Sc2C3N6 in #167, at 5 GPa; HSE06 hybrid DFT; volume: 12.7 A^3/atom
CaSc2O4 in Pnma; DFT (PBEsol); direction-averaged hole mass mh (harmonic mean): 1.695 m₀
GaAl4N2P3 in #119; r2SCAN+D4; volume: 15.6 A^3/atom
Sc2TiNbGe2 in #115, (001)-plane biaxial strain: -1.5%; DFT (PBEsol); volume: 17.8 A^3/atom
CuTaF6 in #12; r2SCAN+rVV10; volume: 14.0 A^3/atom
Cu2B2S2TeSe in C2; HSE06 hybrid DFT; theoretical lowest direct band-gap energy E_dir: 2.185 eV
thiourea (CH4N2S) phase VI, at 3 GPa; r2SCAN+D3(BJ); lattice parameter a: 6.634 angstrom; cell length b: 24.17 angstrom; c-axis length: 5.391 angstrom; ρ: 1.755 g/cm3; average nearest-neighbor distance: 1.140 angstrom; minimum first-shell coordination distance d_min of S: 1.702 angstrom
MgMn2Sn2O5 in #8; HSE06 hybrid DFT (remark: not the ground state; doubtful); direction-averaged hole mass mh (harmonic mean): 2.052 m₀
BaSrIrZn6 in #156; PET-OMat-S (machine-learned potential) (remark: doubtful: it relaxed to a cell whose proportions differ from the given one's by over 8%); lowest Γ-point phonon frequency excluding acoustic modes (imaginary reported as negative): 35.38 cm^-1
Cu2CdSiTe4 in #40, [100]–[010] shear strain: +4.5%; DFT (PBEsol); theoretical E_gap: 0.21 eV
ZrNb5C4 in #156; PET-OMAD-S (machine-learned potential); volume: 13.5 A^3/atom
CH7P7O4 in #7, (100)-plane biaxial strain: -1%; HSE06+D3; lattice parameter a: 3.764 angstrom; cell length b: 8.648 angstrom; c-axis length: 17.10 angstrom; ρ: 1.802 g/cm3; average nearest-neighbor distance: 1.480 angstrom; minimum first-shell coordination distance d_min of P: 1.405 angstrom
LiLa2AgO2S2 in P-4m2; HSE06 hybrid DFT; theoretical lowest direct band-gap energy E_dir: 3.373 eV; direction-averaged hole mass mh (harmonic mean): 0.678 m₀
BaSrCu2S2F2 in #99; HSE06 hybrid DFT; theoretical lowest direct band-gap energy E_dir: 2.887 eV
Ba2PtNiS6 in #225; r2SCAN meta-GGA; electronic density of states near the Fermi level (within about 0.2 eV): 1.014 states/eV per atom; G_Hill: 13.80 GPa; Young's modulus (Voigt–Reuss–Hill average): 39.10 GPa; elastic stiffness constant C11: 97.01 GPa; elastic stiffness constant C12: 68.99 GPa; elastic stiffness constant C44: 13.66 GPa
AgCuBi in #139, uniaxial [100] strain of -2.4%; SCAN+rVV10; electronic density of states near the Fermi level (within about 0.2 eV): 0.397 states/eV per atom; total energy per atom referenced to zero strain: 2.842 meV atom⁻¹; σ_uniaxial (tensile > 0): -1.657 GPa